DFT results

Crystal & Space group & Case & Method & Remark & Result \\
\hline
ordered PbSe0.875Te0.125 & C2/m & biaxial ε_∥ = +2%, (100) plane & r2SCAN & - & longest center-to-vertex distance in the Te coordination polyhedron 3.219 Å; ε_⊥ (normal to the (100) plane) -2.082 % \\
ordered InSe0.5S0.5 & P-6m2 & biaxial ε_∥ = +1.5%, (0001) plane & PBE+D3(BJ) & - & calculated E_gap 0.25 eV \\
ordered AlAs0.5Sb0.5 & R3m & - & PBE & - & E_f -0.31 eV per atom \\
As4Ba8H2O & I4/mmm & - & r2SCAN & - & E_f -1.40 eV per atom \\
GeNi3PdSi3 & Pm & P = 16 GPa & PBE & - & volume per atom 12.2 Å3/atom \\
WMoSe4 & - & sheet, +0.75% uniaxial strain in its plane, at right angles to a shortest lattice vector & Stillinger-Weber (force field) & doubtful: the cell may not be fully relaxed; without LO-TO splitting & highest phonon wavenumber at q = 0 (without LO–TO splitting) 392 cm-1 \\
As2CoO8Pb2 & C2/m & - & PBE+U & - & volume per atom 16.7 Å3/atom \\
α-Sn & Fd-3m & at 2 GPa & PBE & - & D(E_F) 0.054 states/eV per atom \\
titanium molybdenum selenide TiMoSe4 & - & 2D sheet & PBEsol & - & electronic density of states near the Fermi level (within about 0.2 eV) 0.565 states/eV per atom \\
SbBr4 & Cmmm & - & r²SCAN+rVV10 & doubtful: it includes the strain energy of another functional's geometry & E_f -0.73 eV per atom \\
tin lead silicide Sn2PbSi & R3m & - & PBEsol & - & volume per atom 32.3 Å3/atom \\
ordered W0.5Mo0.5 & R-3m & P = 6 GPa & PBE & - & electronic density of states near the Fermi level (within about 0.2 eV) 0.739 states/eV per atom; ⟨v_F⟩ 6.917 10⁵ m/s \\